First-principles data

formula & space group & system & measured & method & remark & formation energy [eV per atom] \\
\hline
Ru3AsP & P3m1 & 3/3 superlattice & - & HSE06 & - & -0.47 \\
ordered CuSi0.5Ge0.5AsTe & R3m & 2/2 superlattice & - & PET-OMat-S (machine-learned potential) & - & -0.02 \\
ZrPdPtGe2 & I-4m2 & - & - & r2SCAN & - & -0.59 \\
PtAu3 & R-3m & - & - & r2SCAN & - & 0.01 \\
Hf4Co2NiPd & Pmm2 & 1 + 1 superlattice & - & PBEsol & - & -0.51 \\
Pd2NiPtSi2 & P2_1/m & 4/4 superlattice & - & r²SCAN+rVV10 & - & -0.65 \\
YNi2SiGe & Pma2 & 2/2 superlattice & - & PBEsol & - & -0.84 \\
HfZrZnN & Amm2 & 1/1 superlattice & - & r2SCAN & - & -1.12 \\
Au2ZnGeTe4 & I-4 & - & - & PET-OMat-S (machine-learned potential) & - & -0.16 \\
NiZnGa & P4_2/mmc & - & - & PET-OMat-S (machine-learned potential) & - & -0.27 \\
Pd6SnPb & Fm-3m & 1 + 1 superlattice & - & LDA & doubtful: it includes the strain energy of another functional's geometry & -0.40 \\
RuInSn & P4/nbm & 2/2 superlattice & - & PBEsol & - & -0.12 \\
ordered Ba0.5Ca0.5Se0.25S0.25Te0.5 & Pm & 1/1 superlattice & - & PBEsol & - & -1.87 \\
Na2SrSeS & P-3m1 & 4/4 superlattice & - & HSE06 & - & -1.59 \\
Pt5Pb & Cmmm & - & - & r2SCAN & - & -0.03 \\
AlB2-type ZrB2 & - & - & formation enthalpy = -326.6 kJ/mol (hexagonal, 298 K) & PBEsol & - & -1.08 \\
Nb2CoIrNi8 & Pmn2_1 & 2/2 superlattice & - & PBEsol & - & -0.22 \\
VPdAu & Pmmm & 1/1 superlattice & - & rMS-RPBEl & - & -0.24 \\
Cu3Au-type PtNi3 & - & - & - & OFR2 & doubtful: it includes the strain energy of another functional's geometry & -0.07 \\
ScTiCuAl3 & P3m1 & 1/1 superlattice & - & revTPSS & doubtful: it includes the strain energy of another functional's geometry & -0.36 \\
BaHgGe & P6_3/mmc & - & - & PBEsol+D3(BJ) & doubtful: it includes the strain energy of another functional's geometry & -0.58 \\
LaAgO3 & Ama2 & - & - & MACE-MPA-0 (machine-learned potential) & - & -1.95 \\
CrMoP2 & P-6m2 & 2/2 superlattice & - & RPA@r²SCAN & - & -0.55 \\
Pb3NBi & P63/mmc & - & - & LDA & doubtful: it includes the strain energy of another functional's geometry & 0.20 \\
SnMoO4 & I41md & - & - & revTPSS & doubtful: it includes the strain energy of another functional's geometry & -1.72 \\
Ru2Al3 & I4/mmm & - & - & PET-OMat-S (machine-learned potential) & - & -0.68 \\
LaYAg2 & Fm-3m & - & - & rSCAN & doubtful: it includes the strain energy of another functional's geometry & -0.29 \\
Sb3TeS & P2/m & 1 + 1 superlattice & - & PBEsol & - & -0.06 \\
Pd2AgAl & P4/mmm & - & - & WC & doubtful: it includes the strain energy of another functional's geometry & -0.60 \\
TiAl3-type VPd3 & - & - & - & PBEsol & - & -0.27 \\
Cd2In2BiSbSe2 & Pm & 2/2 superlattice & - & PET-OMat-S (machine-learned potential) & - & -0.30 \\
HgSbAs & R3m & - & - & HSE06 & doubtful: it includes the strain energy of another functional's geometry & 0.08 \\